Computed values

Within MACE-MPA-0 (machine-learned potential), HfIn$_2$MgO$_6$ (#146) is found to have a C44 of 63.89 GPa, a largest normal-mode wavenumber at the simulation cell's Brillouin-zone center of 638.6 cm^-1, a Poisson's ratio (Voigt–Reuss–Hill average) of 0.303, a longitudinal sound velocity v$_l$ (polycrystalline) of 5.808 km s⁻¹, a S-wave velocity of the polycrystalline material of 3.090 km s⁻¹ and a Debye characteristic temperature from elastic data of 443.6 K.
BiGa$_2$Ir$_4$Nb$_4$Sb (#82) was studied in MACE-MPA-0 (machine-learned potential), where its C44 equals 67.82 GPa, its Poisson's ratio (Voigt–Reuss–Hill average) equals 0.329, its longitudinal sound velocity v$_l$ (polycrystalline) equals 4.638 km s⁻¹, its S-wave velocity of the polycrystalline material equals 2.344 km s⁻¹ and its Debye characteristic temperature from elastic data equals 288.9 K.
Within EAM (force field), AgCu (#187) is found to have a C44 of 30.32 GPa, a Poisson's ratio (Voigt–Reuss–Hill average) of 0.366, a longitudinal sound velocity v$_l$ (polycrystalline) of 4.064 km s⁻¹, a S-wave velocity of the polycrystalline material of 1.866 km s⁻¹ and a Debye characteristic temperature from elastic data of 254.2 K.
Zn$_2$Be$_2$MgS$_5$ (#160) was studied in PET-OMAD-S (machine-learned potential), where its C44 equals 23.94 GPa, its Poisson's ratio (Voigt–Reuss–Hill average) equals 0.313, its longitudinal sound velocity v$_l$ (polycrystalline) equals 6.196 km s⁻¹, its S-wave velocity of the polycrystalline material equals 3.232 km s⁻¹ and its Debye characteristic temperature from elastic data equals 412.5 K.
RbCl$_3$ (#166) was studied in MACE-MPA-0+D3(BJ) (machine-learned potential), where its C44 equals 2.18 GPa, its Poisson's ratio (Voigt–Reuss–Hill average) equals 0.396, its longitudinal sound velocity v$_l$ (polycrystalline) equals 2.948 km s⁻¹, its S-wave velocity of the polycrystalline material equals 1.226 km s⁻¹ and its Debye characteristic temperature from elastic data equals 116.5 K.
GaNiP (#216) was studied in DFT (LDA), where its C44 equals 49.11 GPa, its Poisson's ratio (Voigt–Reuss–Hill average) equals 0.382, its longitudinal sound velocity v$_l$ (polycrystalline) equals 5.602 km s⁻¹, its S-wave velocity of the polycrystalline material equals 2.449 km s⁻¹ and its Debye characteristic temperature from elastic data equals 345.7 K.
Within PET-OMAD-S+D3(BJ) (machine-learned potential), Cd$_3$MgSeTe$_3$ (#156) is found to have a C44 of 9.55 GPa, a Poisson's ratio (Voigt–Reuss–Hill average) of 0.384, a longitudinal sound velocity v$_l$ (polycrystalline) of 3.322 km s⁻¹, a S-wave velocity of the polycrystalline material of 1.442 km s⁻¹ and a Debye characteristic temperature from elastic data of 153.9 K.
CuRuP (#216) was studied in DFT-PBEsol, where its C44 equals 69.61 GPa, its directionally averaged bare plasma frequency equals 6.583 eV, its directionally averaged resistivity–mean free path product equals 8.076 10⁻¹⁶ Ω m², its Poisson's ratio (Voigt–Reuss–Hill average) equals 0.356, its longitudinal sound velocity v$_l$ (polycrystalline) equals 6.087 km s⁻¹ and its S-wave velocity of the polycrystalline material equals 2.878 km s⁻¹.
Within PET-MAD-S 1.6+D3(BJ) (machine-learned potential), AlCd$_2$AgTe$_4$ (#121) is found to have a C44 of 19.54 GPa, a Poisson's ratio (Voigt–Reuss–Hill average) of 0.359, a longitudinal sound velocity v$_l$ (polycrystalline) of 3.331 km s⁻¹, a S-wave velocity of the polycrystalline material of 1.560 km s⁻¹ and a Debye characteristic temperature from elastic data of 164.3 K.
ZnPd$_2$Sc$_3$ (#123) was studied in PET-OMat-S (machine-learned potential), where its C44 equals 45.62 GPa, its Poisson's ratio (Voigt–Reuss–Hill average) equals 0.321, its longitudinal sound velocity v$_l$ (polycrystalline) equals 4.858 km s⁻¹, its S-wave velocity of the polycrystalline material equals 2.494 km s⁻¹ and its Debye characteristic temperature from elastic data equals 314.8 K.
Mg4Au3Ga (P4/mmm) was studied in SevenNet-l3i5 (machine-learned potential), where its C44 equals 17.81 GPa and its Poisson's ratio (Voigt–Reuss–Hill average) equals 0.438.
Within PET-OMat-S (machine-learned potential), RbMg4P2Bi (P4/mmm) is found to have a C44 of 0.88 GPa and a Poisson's ratio (Voigt–Reuss–Hill average) of 0.348.